DFT results

When SiH2Cl adsorbed on Mo(111) is calculated with optB88-vdW//rev-vdW-DF2 (remark: the same calculation in rev-vdW-DF2 missed its lab check), the reaction energy to form it from the gases SiH4, HCl and H2 is -3.47 eV.
When Zn-doped antipolar orthorhombic Pbca Hf0.5Zr0.5O2 with 9.38% Zn on the cation sites and 4.69% charge-compensating O vacancies on the O sites (stress-free, one quasi-random Zr15Hf14Zn3O61 cell) is calculated with r2SCAN+rVV10, the Zn effective coordination number is 4.4, the mean bond length around Zn is 2.047 Å, the Hf effective coordination number is 6.6, the mean bond length around Hf is 2.121 Å, the Zr effective coordination number is 6.6 and the mean bond length around Zr is 2.141 Å.
When the gas-phase dissociation ZrHCl⁻ → ZrCl + H⁻ is calculated with ωB97M-V//ωB97X-D3(BJ) (remark: not checked against measurements; a ground state's spin is unsure), the dissociation energy at 0 K is 3.49 eV.
When an F atom (bonded to C; one of 5 alike) of intact adsorbed hexafluorobutadiene on Ir(111)-(2×2)-O (θ = 1/4, fcc sites) (coverage 0.98 per nm²) is calculated with RPBE ΔSCF on r2SCAN+rVV10 geometries (remark: its lab check passed, but had no case like this; at best metastable, as a reacted form is lower; a bond of the surface opens), the F 1s core-level binding energy (CLBE, Fermi-level reference, aligned to one measured peak) is 686.01 eV.